With PET-OMAD-S+D3(BJ) (machine-learned potential), we obtain for In3Ga2P4As [Imm2] a formation enthalpy of -0.2 eV per atom.
With PET-OMat-S (machine-learned potential), we obtain for ordered Hf0.8Zr0.2C [R-3m, No. 166] a formation enthalpy of -1.0 eV per atom.
Calculations on Pb3S2Se [P-3m1, No. 164] with DFT (PBEsol) yield a formation enthalpy of -0.5 eV per atom.
Calculations on hafnium titanium niobium nitride (HfTi2Nb3N6) [C2/m, No. 12] with DFT (PBEsol) yield a formation enthalpy of -1.5 eV per atom.
Calculations on platinum palladium silicide (PtPdSi2) [Pmn2_1, No. 31] with DFT (PBEsol) yield a formation enthalpy of -0.7 eV per atom.
With DFT-LDA, we obtain for Al2SiO5 [Cmcm] a formation enthalpy of -3.3 eV per atom. In experiments on Al2SiO5 (sillimanite, Pnma), the formation enthalpy is -2586.1 kJ/mol (298 K, assessed for consistency with phase equilibria).
Calculations on barium strontium bismuth antimonide (BaSrBiSb5) [P4/mmm, No. 123] with DFT (PBE) yield a formation enthalpy of -0.5 eV per atom.
Calculations on a free-standing 2D crystal of 4Hb-tantalum(IV) selenide [P6_3/mmc, No. 194] (layer count 1) with MACE-MPA-0 (machine-learned potential) (remark: doubtful: it includes the strain energy of another functional's geometry) yield a formation enthalpy of -0.8 eV per atom.
Calculations on rubidium silver bismuth bromide (Rb2AgBiBr6) [P4/mmm, No. 123] with PET-OMAD-S (machine-learned potential) yield a formation enthalpy of -1.1 eV per atom.
Calculations on AgInSn [P3m1] with DFT-LDA (remark: doubtful: it includes the strain energy of another functional's geometry) yield a formation enthalpy of 0.1 eV per atom.
With DFT (PBE), we obtain for cobalt nickel silicide (CoNi2Si6) [I4/mmm, No. 139] a formation enthalpy of -0.4 eV per atom.
Calculations on rutile SnO2 [P42/mnm] with DFT (PBEsol) yield a formation enthalpy of -1.8 eV per atom. In the lab, it shows a formation enthalpy of -138.8 kcal/mol, or -2.006 eV/atom (rutile).
With DFT (PBEsol), we obtain for the Mg-Cd-Ag compound Mg2CdAg3 [P-3m1, No. 164] (remark: doubtful: it includes the strain energy of another functional's geometry) a formation enthalpy of -0.2 eV per atom.
With r²SCAN+rVV10, we obtain for WMoSeS3 [P3m1] a formation enthalpy of -0.9 eV per atom.
Calculations on ordered CdBiS2I0.5Br0.5 [Cm, No. 8] with r²SCAN+rVV10 (remark: doubtful: it includes the strain energy of another functional's geometry) yield a formation enthalpy of -0.8 eV per atom.
With PBE+D4, we obtain for ordered Cs0.5Rb0.5Br0.5I0.5 [I4/mmm, No. 139] a formation enthalpy of -1.9 eV per atom.
With DFT (PBE), we obtain for cobalt niobium sulfide (CoNb3S6) [P6_322, No. 182] (remark: doubtful: it includes the strain energy of another functional's geometry) a formation enthalpy of -1.0 eV per atom.
Calculations on ordered MoS1.75Se0.25 [Cm, No. 8] with PBE+D3(BJ) yield a formation enthalpy of -1.0 eV per atom.
Calculations on indium gallium arsenide (In2GaAs3) [P3m1, No. 156] with DFT (PBEsol) yield a formation enthalpy of -0.2 eV per atom.
Calculations on TiMoN [Imma] with optB88-vdW (remark: doubtful: it includes the strain energy of another functional's geometry) yield a formation enthalpy of -0.9 eV per atom.
With MACE-MPA-0 (machine-learned potential), we obtain for gadolinium scandium indium oxide (GdSc2InO6) [P-3m1, No. 164] a formation enthalpy of -3.0 eV per atom.
With r2SCAN meta-GGA, we obtain for Al2InNP2 [Pm, No. 6] a formation enthalpy of -0.6 eV per atom.
Calculations on iron nickel boride (Fe3NiB2) [Fmm2, No. 42] with DFT-LDA yield a formation enthalpy of -0.4 eV per atom.
Calculations on ordered Mg0.25Cd0.25Zn0.5Se [Cm, No. 8] with PET-OMat-S (machine-learned potential) yield a formation enthalpy of -0.8 eV per atom.